{"formula": "O vacancy with added H and OH near the interface of amorphous SiO2 on amorphous InGaZnO4 (model 2)", "case": "a-SiO2 side of interface 1, d = 5.7 Å", "xc": "HSE06", "remark": "one site in one model; a lower structure may be missing; not checked against measurements", "passivation reaction energy (negative if exothermic) exchanging atoms with H2 molecules and O2 molecules (Fermi level at mid-gap of amorphous InGaZnO4) [eV]": -3.57, "passivation reaction energy (negative if exothermic) from H2O (Fermi level at mid-gap of amorphous InGaZnO4) [eV]": -0.96}
{"formula": "O vacancy with added H and OH near the interface of HfO2/SiO2 on Si0.75Ge0.25(001) strained to Si", "case": "on the amorphous SiO2 side, 0.1 Å from interface 1 between SiO2 and the top (001) face of Si0.75Ge0.25", "xc": "HSE06", "remark": "one site in one model; a lower structure may be missing; not checked against measurements", "passivation reaction energy (negative if exothermic) exchanging atoms with H2 molecules and O2 molecules (Fermi level at mid-gap of Si0.75Ge0.25) [eV]": -3.30, "passivation reaction energy (negative if exothermic) from H2O (Fermi level at mid-gap of Si0.75Ge0.25) [eV]": -0.68}